Simulation summary

AlH(CH3)I_ads → Al(CH3)I_ads + H_ads on aluminum-terminated Al3Ta(110)
functional: rev-vdW-DF2
dTS(Al-H), breaking bond: 2.50 Å
magnitude of the imaginary vibrational wavenumber at the saddle point, slab kept rigid: 348 cm-1
total net Bader charge of the adsorbed species in the TS geometry: -0.98 e
ZPE difference between transition state and initial state: -0.06 eV

bare NiAl(110), surface Al atom (bonded to 6 Ni and 2 Al, and to F of the adsorbate; 0.2 Å above the adsorbate-free surface's top heavy atom) beside reacted CF3 (split into CF2 (on Ni) and F (on Al)), coverage 1.08 per nm²
functional: RPBE ΔSCF on r2SCAN+rVV10 geometries
remark: its lab check passed, but had no case like this; its calibration, in a metal, may not carry over; other products may be lower
Al 2p3/2 XPS peak position on a Fermi-referenced binding-energy scale calibrated with one measured line: 72.84 eV

free-standing (0001) film of 8 cation layers cut from layered hexagonal (P63/mmc) GaN, pristine surface, indexed using lattice parameters 3.3, 3.3 and 4.7 Å
functional: r2SCAN+rVV10
remark: not checked against measurements
mean cation–anion bond length in cation layer 1 (numbered from the surface, average of the two faces): 1.933 Å
mean cation–anion bond length in cation layer 2 (numbered from the surface, average of the two faces): 1.943 Å
mean cation–anion bond length in cation layer 3 (numbered from the surface, average of the two faces): 1.940 Å
mean cation–anion bond length in cation layer 4 (numbered from the surface, average of the two faces): 1.940 Å

the aqueous conversion of [Y(C6H5O7)(H2O)5] (dodecahedral, singlet, ligand bound by 1 alcohol OH and 2 carboxyl O, protonated at coordinated alcohol O) to [Y(C6H5O7)(H2O)6] (capped square antiprismatic, singlet, ligand bound by 1 alcohol OH and 2 carboxyl O, protonated at coordinated alcohol O), balanced by liquid water; ligand, in any protonation state: citrate
functional: ωB97M-V/SMD//B3LYP-D4 with no outer waters
remark: not checked against measurements
standard Gibbs free energy change at 25 °C: 15.0 kJ mol⁻¹

clean β-Ga2O3(010), reaction Ga* + 3 HCl(g) + 2 pyridine(g) → Ga vacancy holding 3 H + GaCl3(py)2(g) (py = pyridine) at a top Ga atom (originally bonded to 3 O), surface area of 1.37 nm² per cell
functional: RPBE//r2SCAN+rVV10
remark: not checked against measurements; the surface is metastable, as it has a lower form
ΔE_overall per atom removed: -5.03 eV

tetragonal GeO2, nitrogen at the oxygen position, charge 0, spin 1/2, about C2v symmetry, nucleus: Ge with 5 O at 1.88 to 1.89 Å and 1 N at 1.93 Å, 1.93 Å from the atom with the most spin
functional: PBEsol on HSE06 geometries
remark: the isotropic part lacks core polarization
isotropic ⁷³Ge hyperfine constant: 13.9 MHz
⁷³Ge anisotropic hf coupling A_aniso (A∥ = A_iso + 2A_aniso): 0.33 MHz

amorphous InGaZnO4, Ga atom (bonded to 4 O; 3.57 Å from the defect) at an O vacancy holding one H (charge -1; as H on metal; the missing O was bonded to 2 In and 1 Zn; nearest metals In at 1.9 Å, Zn at 2.2 Å, In at 2.2 Å, Ga at 3.3 Å and Ga at 3.6 Å)
functional: LAK on r2SCAN geometries
remark: such values missed their lab check; a learned potential made the glass; it may ionize in a larger cell; metals trap two of the electrons, and in HSE06 such forms are almost never as stable as charge +1; includes a lasting rearrangement of the glass
⁷¹Ga QCC (C_Q): 19.3 MHz

R3m InGaZnO4 with 11.1% of the In atoms replaced by Ge (1.4×10²¹ cm⁻³), charge-neutral periodic doped supercell, Ga and Zn in different crystal layers, at the pristine r2SCAN lattice parameters
functional: r2SCAN meta-GGA
remark: not checked against measurements
⟨Δa/a⟩ expected on full cell relaxation: -0.217 %
fractional change in the c lattice constant if the supercell were relaxed: 0.187 %
lattice strain perpendicular to the c axis upon cell relaxation: -0.419 %
linear lattice dilation per unit dopant density: -1.59 Å^3
theoretical band gap change due to dopant-induced lattice strain alone: 0.015 eV

CHCHCHCHCH_ads on tungsten (110)
functional: rev-vdW-DF2
remark: this method missed its lab check
reaction energy of formation from gaseous CH4 and gaseous H2: 2.77 eV

Nb(110) with a terrace Cl coverage of 0.8 nm⁻², etch step *NbOCl + *Cl → NbOCl2(g) (the Nb is an adatom, and takes Cl from the terrace), surface area of 1.23 nm² per cell
functional: RPBE//r2SCAN+rVV10
remark: not checked against measurements
reaction energy to the adsorbed products, before desorption: 0.33 eV

slab model of the tetragonal ZrO2 (100) surface (P42/nmc, free-standing, 8 cation layers), indexed with a = 3.6 Å, b = 3.6 Å, c = 5.2 Å, clean slab biaxially strained by +3%
functional: one-shot HSE06 on r2SCAN+rVV10 orbitals and geometries
remark: not checked against measurements; the film left that phase as it relaxed, and what it became depends on the search; the k-mesh can miss a band edge
ionization energy averaged over both surfaces: 6.95 eV
Eea averaged over the two sides: 1.55 eV
theoretical band gap (counting any surface states): 5.40 eV

gas-phase dissociation BCl2(NSi2H6)⁺ → BCl2 + NSi2H6⁺ (rearranged)
functional: ωB97M-V//ωB97X-D3(BJ)
remark: not checked against measurements
dissociation energy at 0 K: 1.90 eV

a Si dangling bond (backed by two Si and one O) near the interface of SiO2 on Si(001), 1.2 Å into the Si from interface 1, total charge 0, reaction: Si• + H2 → Si-H + H
functional: HISS
remark: one path at one site in one model; the released atom ends up bonded, not free; the same calculation in HSE06 missed its lab check
forward activation energy: 0.91 eV
activation energy of the reverse reaction: 1.42 eV
ΔE_rxn: -0.51 eV

indium gallium oxide (amorphous, 1 In per 1 Ga), Ga atom (bonded to 4 O at 1.82 to 1.88 Å) (the higher in coupling of 2 such), defect-free quenched configuration #3
functional: r2SCAN with semicore states
remark: such values missed their lab check; a learned potential made the glass
⁷¹Ga QCC (C_Q): 7.9 MHz

the reactant complex of the gas-phase abstraction Rh(Me-amd)(CO)2 + OH → Rh(CH3NC(CH3)NCH2)(CO)2 + H2O, doublet; Me-amd: N,N'-dimethylacetamidinate
functional: PBE0-D3(BJ)//ωB97X-D3(BJ)
remark: not checked against measurements
ΔH_298 with respect to the isolated reactants: -103.5 kJ mol⁻¹

gas-phase dissociative electron attachment e⁻ + Ru(allyl)I(CO) → RuI(CO)⁻ + allyl
functional: ωB97M-V//ωB97X-D3(BJ)
remark: not checked against measurements
thermochemical onset at 0 K: 0.58 eV